Simulation summary

AlMe2(OiPr) adsorbed on α-cristobalite SiO2(101) with 4.9 single silanols per nm², coverage 0.61 per nm², intact
functional: RPBE-D3//r2SCAN+rVV10
remark: the same calculation in r2SCAN+rVV10 missed its lab check; counts from the monomer, though the vapour can be largely dimers
adsorption energy, defined as E(adsorbate/surface) − E(surface) − E(free adsorbate): -1.33 eV

a-Al2O3 with OH coverage of 7.2 nm⁻², C atom (bonded to 3 H and Si; one of 3 alike) of intact adsorbed SiMe3F, coverage 0.90 per nm²
functional: HSE06 ΔSCF on r2SCAN+rVV10 geometries
remark: not checked against measurements; one small patch, and a learned potential made the glass; the surface is metastable, as it has a lower form
core-level C 1s binding-energy shift (relative to C bonded to 3 H and Si in gaseous SiMe3F): -0.16 eV

dimerized Si(100) (2×1) fully covered by OH/H pairs, one per dimer, with the OH groups in line along one side of the row, Hf atom (in Cl2Hf; bonded to 2 Cl, and to 2 O of the surface) of the adsorbed product of the step O-H* + O-HfCl3* → (O)2HfCl2* + HCl (earlier: HfCl4 binds at O-H and loses Cl as HCl), coverage 0.85 per nm²
functional: r2SCAN on r2SCAN+rVV10 geometries
remark: the product may have lower forms; less sure, as electrons probably drifted into a level that the hole pulls down
Bader charge on Hf in the core-hole state, including the charge of the hole: 2.48 e
ΔN_Bader of the adsorbate (core-hole state minus ground state, overestimates charge transfer): 0.53

rearranged form of amorphous Si3N4 with F and NH, after replacing 0.9 N per nm² by 3 F each, reaction N(surface) + 3 HF(g) → 3 F(surface) + NH3(g), 1.16 nm² cell
functional: rev-vdW-DF2//r2SCAN+rVV10
remark: not checked against measurements; its edge-sharing tetrahedra may be unusually reactive; one patch of a glass that a learned potential made
mean reaction energy between zero coverage and this coverage: -4.29 eV